{"compound": "O vacancy in the near-interface region of amorphous Al2O3 on (001)-oriented bixbyite In2O3", "system": "d_int = 0.0 Å (in a-Al2O3, from interface #2)", "method": "HISS", "remark": "one site in one model; one charge is only metastable; a nearby site is lower; a lower state of another sort isn't counted; includes a wider rearrangement of the stack; a lower structure may be missing; the same calculation in HSE06 missed its lab check", "+2/+1 transition level above the VBM of bixbyite In2O3 [eV]": 3.67}